Calculations on the band of the Si-O stretch of OH bonded to Si (mixed with the wag of CH2 bonded to C and Ru; motion of the slab's own bonds; the higher in wavenumber of 2 such; one mode per cell) at the reacting site after the step O-H* + Ru(EtCp)(dmpd) → O-Ru(dmpd)* + EtCpH (dmpd = 2,4-dimethylpentadienyl) on α-cristobalite SiO$_2$(101) slab bearing 4.9 single silanols (≡Si-OH) per square nanometer of surface (simulation cell of 1.6 nm²) with rev-vdW-DF2 (remark: such values missed their lab check in r2SCAN+rVV10; the product may have lower forms) yield a ν̃_harm of 935 cm⁻¹.